First-principles data

the gas-phase dissociation AuCl(CO) → Au(CO) + Cl
functional: PBE0-D3(BJ)//ωB97X-D3(BJ)
remark: not checked against measurements
ΔE$_{diss}$(0 K): 4.61 eV